Calculated properties

| crystal | symmetry | method | remark | result |
|---|---|---|---|---|
| C11H11I2N5O4 | C2/c | r2SCAN+rVV10 | - | average Bader charge of C 0.85 e; average Bader charge of H 0.10 e; average Bader charge of O -1.24 e; average Bader charge of N -1.30 e; average Bader charge of I 0.48 e |
| C10H14Cl2MnN2O2 | #2 | hybrid DFT (HSE06) | - | theoretical direct band gap 3.86 eV |
| Cs3 Pm1 Pr2 S6 | #12 | hybrid DFT (HSE06) | 4f levels left out | theoretical band gap Eg 3.00 eV |
| Al1 Cr2 Se4 | #227 | DFT (r2SCAN) | - | real relative permittivity (n² − k²) at 633 nm 7.5; Im(ε) at 633 nm 3.8 |
| Ge2 Hf3 Ni4 Si2 | #71 | DFT (r2SCAN) | - | average volume per atom 14.2 Å^3/atom |
| Al1 Ca1 Si2 | #164 | DFT (r2SCAN) | - | imaginary part of the interband dielectric function at 3 eV 18; imaginary part of the interband dielectric function at 5 eV 9.1 |
| ZrTiRh2Sb2 | Pm | DFT (r2SCAN) | - | valence-band separation Ev1 − Ev2 0.00 eV |
| In2 Ni1 Sc1 | #139 | DFT (r2SCAN) | - | average volume per atom 18.9 Å^3/atom |
| B4 Mo1 U1 | #55 | DFT (r2SCAN) | - | magnetization M 0.00 μB/atom |
| AgGa2Al3 | C2/m | DFT (r2SCAN) | - | color coordinate L* 93; CIELAB a* 0.00; CIELAB yellow-blue coordinate b* -1; colour coordinate C* (CIELAB) 1 |
| Bi3 Ga1 O6 | #14 | DFT (r2SCAN) | - | hole effective mass along b 2.0 mₑ; hole eff. mass (15° from a) 3.2 mₑ; hole effective mass at 15° from the normal to the ab plane 5.2 mₑ |
| Cs2 K1 Na1 S2 | #72 | r2SCAN+rVV10 shifted to the HSE06 gap | - | direct optical absorption onset E_onset at 1 μm⁻¹ 3.66 eV; theoretical absorption onset energy minus bandgap 0.14 eV; direct optical absorption onset E_onset at 10 μm⁻¹ 4.30 eV; coefficient of direct absorption for 589 nm light 0.00 per μm; η_max of an ideal 0.5 μm thick solar cell (direct transitions only) 0.7 % |